clean (10-10) facet of Ru, reaction [C6H5N]H* + MoO2Cl2 → [C6H5N]MoOCl2(OH)* at a full inhibitor layer of aniline (bound by aniline → C6H6N* + ½ H2; 3.3 per nm²), 0.92 nm² surface unit cell by optB88-vdW//r²SCAN+rVV10 (remark: not checked against measurements; an unconfirmed saddle; its electronic state is in doubt; r2SCAN+rVV10's magnetism here may be an artefact) → apparent barrier (transition state vs. separated reactants) 0.03 eV, activation energy from the adsorbed state 1.41 eV
clean TiN(100), reaction RuCpEt(CO)2 → Ru(C5H5)Et(CO)* + CO* (RuCpEt(CO)2 = dicarbonyl(cyclopentadienyl)(ethyl)ruthenium) at a full inhibitor layer of acetic acid (bound by AcOH → C2H3O2* + ½ H2; 5.6 per nm²), less one molecule per cell,, 1.78 nm² surface unit cell by optB88-vdW//r²SCAN+rVV10 (remark: not checked against measurements) → apparent barrier (transition state vs. separated reactants) 0.50 eV, activation energy from the adsorbed state 1.86 eV, shift of the transition-state energy by the inhibitor, inhibited less uninhibited surface, each at its best site 0.99 eV, adsorbed-product state energy with respect to the isolated reactants 0.33 eV
clean (110) facet of W, reaction Mo(NMe2)4 → C8H23MoN4* + H* (by C-H scission; Mo(NMe2)4 = tetrakis(dimethylamido)molybdenum) at a full inhibitor layer of aniline (bound by aniline → C6H6N* + ½ H2; 2.7 per nm²), 1.48 nm² surface unit cell by optB88-vdW//r²SCAN+rVV10 (remark: not checked against measurements; the inhibitors move aside, over an unknown barrier) → apparent barrier (transition state vs. separated reactants) 0.07 eV, activation energy from the adsorbed state 1.07 eV, shift of the transition-state energy by the inhibitor, inhibited less uninhibited surface, each at its best site 3.72 eV, adsorbed-product state energy with respect to the isolated reactants -0.38 eV
a-HfO2 slab with 6.7 surface OH per nm², reaction O-H* + Hf(NMe2)4 → O-Hf(NMe2)3* + HNMe2 (Hf(NMe2)4 = tetrakis(dimethylamido)hafnium) at a full inhibitor layer of pinacolborane (bound by HBpin + H* → BC6H12O2* + H2; 3.3 per nm²), 1.19 nm² surface unit cell by optB88-vdW//r²SCAN+rVV10 (remark: not checked against measurements; from a constrained structure, not a true saddle; one patch of a glass that a learned potential made) → apparent barrier (transition state vs. separated reactants) 5.78 eV, activation energy from the adsorbed state 6.72 eV, shift of the transition-state energy by the inhibitor, inhibited less uninhibited surface, each at its best site 7.80 eV
bare Cu(111), reaction [C3H2N2]H* + HfCl4 → [C3H2N2]HfCl3* + HCl at a full inhibitor layer of imidazole (bound by imidazole → C3H3N2* + ½ H2; 6.1 per nm²), 1.48 nm² cell by r²SCAN+rVV10 (remark: not checked against measurements) → apparent barrier (transition state vs. separated reactants) 1.82 eV, activation energy from the adsorbed state 2.28 eV, energy of the separated products relative to the separated reactants 1.73 eV
bare C54-TiSi2(001), reaction Ru(PhEt)(Et-chd) → Ru(PhEt)* + Et-chd* (with further changes of bonds; Ru(PhEt)(Et-chd) = (1-ethyl-1,4-cyclohexadiene)(ethylbenzene)ruthenium), 1.57 nm² cell by rev-vdW-DF2//r²SCAN+rVV10 (remark: r2SCAN+rVV10 missed its lab check on barriers; a higher saddle may lie on the way; crowded by its periodic images; other bonds change too; the saddle may be that of another motion; the slab has a lower form) → apparent barrier (transition state vs. separated reactants) -2.87 eV
methylated amorphous SiO2 (a model of SiOCH), with 2.8 Si-CH3 and 1.4 OH per nm², reaction O-[C3H9Si]* + Cu(dmap)2 → O-Cu(dmap)* + [C3H9Si]dmap (Cu(dmap)2 = bis(1-dimethylamino-2-propoxo)copper) at a full inhibitor layer of (dimethylamino)trimethylsilane (bound by SiMe3(NMe2) + H* → SiC3H9* + C2H7N; 0.7 per nm²), 1.45 nm² cell by r²SCAN+rVV10 (remark: not checked against measurements; one patch of a glass that a learned potential made; the slab may have a lower form) → apparent barrier (transition state vs. separated reactants) 0.63 eV, activation energy from the adsorbed state 1.51 eV, adsorbed-product state energy with respect to the isolated reactants -0.11 eV, energy of the separated products relative to the separated reactants 0.60 eV
β-Si3N4(0001) with 6.0 OH and 6.0 NH per nm², carrying the product of O-H* + Ru(EtCp)(dmpd) → O-Ru(EtCp)* + Hdmpd, reaction Ru(EtCp)* + H2 → RuH(EtCp)* + H* (with that H on an atom that held the fragment), 1.50 nm² cell by HSE06-D3(BJ)//r²SCAN+rVV10 (remark: not checked against measurements; the reference surface relaxed to a lower form; the slab has a lower form) → apparent barrier (transition state vs. separated reactants) 0.71 eV, adsorbed-product state energy with respect to the isolated reactants -0.03 eV
clean distorted cubic-phase TaN(100), reaction butanal → C4H7O* + H* (by C-H scission, with the H going to the surface's N), 1.54 nm² surface unit cell by rev-vdW-DF2//r²SCAN+rVV10 (remark: r2SCAN+rVV10 missed its lab check on barriers; its electronic state is in doubt; the ideal slab's distortion is peculiar to this cell) → apparent barrier (transition state vs. separated reactants) -1.11 eV
OH-covered wurtzite CoO(0001) (5.7 bridging OH/nm²) as a model for the native oxide on Co, reaction O-H* + MoO2Cl2 → O-MoO2Cl* + HCl at a full inhibitor layer of acetylacetone (enol) (bound by Hacac + OH* → C5H7O2* + H2O; 2.8 per nm²), 1.40 nm² surface unit cell by HSE06-D3(BJ)//r²SCAN+rVV10 (remark: not checked against measurements; from a constrained structure, not a true saddle; its electronic state is in doubt; the top may be a constrained point on the way into the layer; the true top may be higher) → apparent barrier (transition state vs. separated reactants) -0.88 eV, activation energy from the adsorbed state 1.58 eV, shift of the transition-state energy by the inhibitor, inhibited less uninhibited surface, each at its best site 0.65 eV
Si(100)-(2×1) with one Si–OH and one Si–H per dimer and all Si–OH sites along the same edge of the row, reaction O-H* + HfCl4 → O-HfCl3* + HCl at a full inhibitor layer of (dimethylamino)trimethylsilane (bound by SiMe3(NMe2) + H* → SiC3H9* + C2H7N; 3.4 per nm²), less one molecule per cell,, 1.18 nm² surface unit cell by HSE06-D3(BJ)//r²SCAN+rVV10 (remark: not checked against measurements; from a constrained structure, not a true saddle) → apparent barrier (transition state vs. separated reactants) -0.07 eV, activation energy from the adsorbed state 1.07 eV, shift of the transition-state energy by the inhibitor, inhibited less uninhibited surface, each at its best site 0.56 eV
clean (110) facet of Mo, reaction MoF6 → MoF5* + F* at a full inhibitor layer of aniline (bound by aniline → C6H6N* + ½ H2; 2.6 per nm²), 1.54 nm² surface unit cell by optB88-vdW//r²SCAN+rVV10 (remark: not checked against measurements; the inhibitors move aside, over an unknown barrier) → apparent barrier (transition state vs. separated reactants) -0.53 eV, shift of the transition-state energy by the inhibitor, inhibited less uninhibited surface, each at its best site 2.22 eV, adsorbed-product state energy with respect to the isolated reactants -1.53 eV